Computed values

one H2S molecule on free-standing monolayer 1H-MoS2 with a hole of one ring (three Mo and three S columns) (dissociated and chemisorbed) was studied in r2SCAN+rVV10 (remark: one such state, which may not be the lowest), where its distance of its centre of mass from the sheet's mid-plane equals 0.21 Å, its lateral distance of its centre of mass from the defect's centre equals 1.54 Å, its Bader charge of the molecule's atoms together equals -0.59 e, its shortest distance from the molecule's H to the sheet's S equals 1.35 Å, its shortest distance from the molecule's S to the sheet's Mo equals 2.14 Å and its longest S-H distance between the molecule's formerly bonded atoms equals 2.551 Å.